{"formula": "MoReS4 (molybdenum rhenium sulfide)", "sg": "P-6m2, hexagonal", "xc": "SevenNet-0 (machine-learned potential)", "remark": "doubtful: it includes the strain energy of another functional's geometry", "formation energy [eV/atom]": -0.64}
{"formula": "Na3Fe2O4", "sg": "Cmcm", "xc": "PBE+U", "maximum spin magnetic moment on a single atom [μB]": 3.700}
{"formula": "SiGe", "sg": "R-3m, rhombohedral", "case": "+3% [11-20] uniaxial strain, lateral dimensions fixed", "xc": "DFT-PBEsol", "lowest zone-center optical phonon frequency (negative if imaginary) [cm^-1]": 80.19}
{"formula": "Ac-Zn-Sn compound Ac2ZnSn", "sg": "Fm-3m, cubic", "case": "(001) in-plane biaxial strain of +1%, no out-of-plane cell relaxation", "xc": "DFT (r2SCAN)", "remark": "doubtful: differences from other cells or methods may come from unequal k-meshes, smearings or other settings; without LO-TO splitting", "top zone-centre optical mode [cm^-1]": 107}
{"formula": "MgSn2O5 (magnesium tin oxide)", "sg": "Cmcm, orthorhombic", "xc": "DFT (r2SCAN)", "CBM effective mass [m_0]": 0.29}
{"formula": "KNaTa2O6", "sg": "P4/mmm", "xc": "revPBE", "theoretical band-gap energy [eV]": 2.27}
{"formula": "Sc2YGaSiO8", "sg": "Cm, monoclinic", "xc": "DFT-PBEsol", "CBM effective mass [m_0]": 0.63}
{"formula": "TiTaNb5N7 (titanium tantalum niobium nitride)", "sg": "I4mm, tetragonal", "case": "at 8 GPa", "xc": "DFT-PBE", "cell length a [Å]": 3.068, "c-axis length [Å]": 30.88, "mass per unit volume [g/cm3]": 9.045, "average nearest-neighbor distance [Å]": 2.151, "shortest Ti nearest-neighbour distance [Å]": 2.047, "d_max from Ti to its first coordination shell [Å]": 2.169}
{"formula": "Ge2ZrSiO6", "sg": "Pmm2, orthorhombic", "case": "same cell size and shape as Ge2ZrTiO6", "xc": "DFT-PBEsol", "average nearest-neighbor distance [Å]": 1.863, "average first-shell bond length around the Si site [Å]": 1.606}
{"formula": "SnGeSi2O8", "sg": "Cmm2, orthorhombic", "xc": "DFT-PBEsol", "atomic volume [Å³ per atom]": 9.2}
{"formula": "In2Ga2P3As", "sg": "Pm", "xc": "DFT-PBE", "remark": "doubtful: it includes the strain energy of another functional's geometry", "formation energy [eV/atom]": -0.27}
{"formula": "YAlAs2 (yttrium aluminum arsenide)", "sg": "P4/mmm, tetragonal", "xc": "DFT (LDA)", "atomic volume [Å³ per atom]": 21.5}
{"formula": "LaGdB12 (lanthanum gadolinium boride)", "sg": "Fm-3m, cubic", "case": "+2% [110] uniaxial strain", "xc": "MACE-MPA-0 (machine-learned potential)", "atomic volume [Å³ per atom]": 10.3}
{"formula": "Fe-Co-Pt compound Fe2Co2Pt", "sg": "R3m, rhombohedral", "xc": "MACE-MPA-0 (machine-learned potential)", "second-order elastic constant C44 [GPa]": 52.02, "Poisson's ratio νH in the Hill approximation": 0.335, "longitudinal sound velocity vl (polycrystalline) [km s⁻¹]": 4.984, "vt (polycrystal) [km s⁻¹]": 2.482, "Debye temperature from elastic constants [K]": 355.1}
{"formula": "HfMo", "sg": "P-6m2", "xc": "DFT-PBEsol", "formation energy [eV/atom]": 0.36}
{"formula": "WReS2Te2", "sg": "P3m1, trigonal", "xc": "PBE+D3(BJ)", "atomic volume [Å³ per atom]": 20.1}
{"formula": "TaNb2PO10", "sg": "Pm", "xc": "MACE-MPA-0 (machine-learned potential)", "remark": "without LO-TO splitting", "top zone-centre optical mode [cm^-1]": 1241}
{"formula": "Zn2SeTe", "sg": "P3m1", "case": "at 8 GPa", "xc": "Stillinger-Weber (force field)", "atomic volume [Å³ per atom]": 23.6}
{"formula": "Ti-Ta-Ru-Co compound TiTaRuCo", "sg": "P4mm, tetragonal", "xc": "DFT-PBE", "c-axis unscreened plasma energy [eV]": 3.921, "orientationally averaged ρλ figure of merit [10⁻¹⁶ Ω m²]": 12.60, "in-plane ρλ product [10⁻¹⁶ Ω m²]": 12.31, "ρ0 × λ (∥ c) [10⁻¹⁶ Ω m²]": 13.21}
{"formula": "Li2ClBr", "sg": "R-3m, rhombohedral", "xc": "HSE06@PBE", "theoretical minimum vertical band gap [eV]": 6.120}
{"formula": "TiIrO4 (titanium iridium oxide)", "sg": "Cmmm, orthorhombic", "xc": "DFT-PBEsol", "atomic volume [Å³ per atom]": 10.5}
{"formula": "CoNi2Si6 (cobalt nickel silicide)", "sg": "I4/mmm, tetragonal", "xc": "r²SCAN+rVV10", "atomic volume [Å³ per atom]": 12.6}
{"formula": "Li2MnNb3O8 (lithium manganese niobium oxide)", "sg": "R3m, rhombohedral", "xc": "DFT-PBEsol", "atomic volume [Å³ per atom]": 11.3}
{"formula": "TiSnS4", "sg": "P2/m", "case": "at 4 GPa", "xc": "DFT (LDA)", "electronic DOS in a window of about ±0.2 eV centered on the Fermi energy [states/eV per atom]": 0.186}
{"formula": "SnHg3S3Te", "sg": "Pmm2, orthorhombic", "xc": "rev-vdW-DF2", "formation energy [eV/atom]": -0.16}
{"formula": "Ga2PAs", "sg": "Pm", "case": "+2.4% biaxial strain in the (010) plane", "xc": "DFT (LDA)", "atomic volume [Å³ per atom]": 21.6}
{"formula": "hexagonal-diamond Ge", "case": "under +2.4% shear between [11-20] and [0001]", "xc": "DFT (r2SCAN)", "E_strain [meV atom⁻¹]": 2.072, "shearing stress [GPa]": 1.063}
{"formula": "Co-Pd compound Co6Pd", "sg": "C2/m, monoclinic", "case": "-2% (100) biaxial strain", "xc": "DFT-PBEsol", "remark": "doubtful", "E_strain [meV atom⁻¹]": 8.909}
{"formula": "Y2S2Se", "sg": "P-3m1, trigonal", "xc": "PBE+D3(BJ)", "directional harmonic mean hole mass ⟨1/mh*⟩⁻¹ [m_0]": 1.360}
{"formula": "Eu4PrGeSi2", "sg": "I4/mcm, tetragonal", "xc": "PBE+U", "cell length a [Å]": 7.919, "c-axis length [Å]": 15.29}
{"formula": "Sb4SeTe5", "sg": "Cm, monoclinic", "case": "at 2 GPa", "xc": "HSEsol", "theoretical minimum vertical band gap [eV]": 0.231}
{"formula": "KLaTi2O6 (potassium lanthanum titanium oxide)", "sg": "P4/mmm, tetragonal", "case": "-1.5% [100] uniaxial strain", "xc": "DFT (LDA)", "E_strain [meV atom⁻¹]": 2.748, "tension-positive uniaxial stress [GPa]": -4.914}